1. amorphous SiO₂ with 4.1 OH/nm², WF6 adsorbed on a full inhibitor layer of acetic acid (bound by AcOH + OH* → C2H3O2* + H2O; 3.4 per nm²), supercell area of 1.45 nm²: transition-state theory on ωB97M-V//r2SCAN+rVV10 (remark: not checked against measurements; one patch of a glass that a learned potential made; the slab has a lower form; with estimated vibrations) log10 of the rate constant of molecular desorption in s⁻¹ (250 °C) 12.7